First-principles data

hydroxylated monoclinic HfO2(001), with 7.6 bridging OH per nm², then modified (added HF: 5.7 per nm²), recoil ejection of HfF from the surface, kick along the outward normal to the group HfF as a whole, which has 5 Hf-O and 1 Hf-F bonds to the surface and whose Hf lies 1.93 Å below the highest atom, 1.06 nm² cell at 0 K, one trajectory after a recoil of 13.02 eV, the departing fragment being the kicked atoms with any ligands that hung on them, less any that have broken away; r2SCAN molecular dynamics (remark: may be off, as the trajectory didn't conserve energy well); restoring force acting on the outgoing fragment, t = 200.8 fs: 0.30 eV/Å; restoring force acting on the outgoing fragment, t = 263.8 fs: 0.83 eV/Å; restoring force acting on the outgoing fragment, t = 347.6 fs: -0.95 eV/Å; restoring force acting on the outgoing fragment, t = 435.7 fs: 1.34 eV/Å; restoring force acting on the outgoing fragment, t = 515.44 fs: -1.49 eV/Å